According to CHGNet 0.3.0 (machine-learned potential), Ir2Rh4Al3Ga3 (Pmmm) (+2.4% uniaxial strain along [100]) has a strain energy of 1.125 meV/atom and a stress along the uniaxial loading direction (positive for tension) of 0.900 GPa. According to PET-MAD-S 1.6+D3(BJ) (machine-learned potential), trigonal Ga7AlTe2Se6 (P3m1, no. 156) (-1% axial strain in the [1-100] direction) has a strain energy of 0.667 meV/atom and a stress along the uniaxial loading direction (positive for tension) of -0.843 GPa. According to PET-OMat-S (machine-learned potential), monoclinic Y6ScInN8 (P2/m, no. 10) (-1.6% axial strain in the [100] direction) has a strain energy of 2.989 meV/atom and a stress along the uniaxial loading direction (positive for tension) of -4.276 GPa. According to rev-vdW-DF2, orthorhombic InAlSe3 (Cmc21, no. 36) ((010)-plane biaxial strain: +3%, cell clamped out of plane) has a strain energy of 15.41 meV/atom and a half-trace of the in-plane stress tensor (compression negative) of 3.008 GPa. According to PBEsol, tetragonal Sr2RhCoSi2 (P-4m2, no. 115) (under biaxial strain of +2.4% in the (001) plane) (remark: doubtful) has a strain energy of 10.34 meV/atom. At the WC level, antiperovskite Ba3SnO ((001)-plane biaxial strain: +3%, cell clamped out of plane) shows a strain energy of 17.26 meV/atom and a half-trace of the in-plane stress tensor (compression negative) of 2.746 GPa. At the PET-OMat-S (machine-learned potential) level, hexagonal Cu6InSn (P-6m2, no. 187) (under biaxial strain of -0.75% in the (0001) plane) shows a strain energy of 0.872 meV/atom and a half-trace of the in-plane stress tensor (compression negative) of -1.296 GPa. At the PET-OMat-S (machine-learned potential) level, DyAgCu4 (F-43m) (-2% biaxial strain in the (111) plane) shows a strain energy of 5.739 meV/atom and a half-trace of the in-plane stress tensor (compression negative) of -3.188 GPa. At the PET-OMat-S (machine-learned potential) level, orthorhombic VRhCoIr (Pmmm, no. 47) (under biaxial strain of +1.6% in the (001) plane) shows a strain energy of 8.576 meV/atom and a half-trace of the in-plane stress tensor (compression negative) of 6.437 GPa. At the PET-OMat-S (machine-learned potential) level, BaCu4P2 (R-3m) (-2% biaxial strain in the (0001) plane) shows a strain energy of 7.957 meV/atom and a half-trace of the in-plane stress tensor (compression negative) of -3.969 GPa. According to PET-OMat-S+D3(BJ) (machine-learned potential), gamma-SeO2 (Pmc21) (-1% biaxial strain in the (001) plane) has a strain energy of 0.675 meV/atom and a half-trace of the in-plane stress tensor (compression negative) of -0.764 GPa. At the HSE06 level, CdHg4Se3STe (C2221) (-1% biaxial strain in the (010) plane) shows a strain energy of 0.865 meV/atom and a half-trace of the in-plane stress tensor (compression negative) of -0.465 GPa. According to rev-vdW-DF2, monoclinic HfS2Br2 (C2/m, no. 12) ((001)-plane biaxial strain: +4.5%, cell clamped out of plane) (remark: doubtful: two programs disagree under rev-vdW-DF2) has a strain energy of 27.45 meV/atom. At the r2SCAN level, SrNiO3 (P63mc) (-2.25% biaxial strain in the (11-20) plane) shows a strain energy of 8.520 meV/atom and a half-trace of the in-plane stress tensor (compression negative) of -5.040 GPa. According to SevenNet-0 (machine-learned potential), triclinic BaAg2SnSe3Te (P1, no. 1) (under biaxial strain of -2% in the (001) plane) has a strain energy of 2.390 meV/atom and a half-trace of the in-plane stress tensor (compression negative) of -0.637 GPa. At the PET-OMat-S (machine-learned potential) level, Co5Ni3Pt2 (Amm2) (+2.25% shear strain between [010] and [001]) shows a strain energy of 1.761 meV/atom and a shear component of the stress tensor of 2.097 GPa.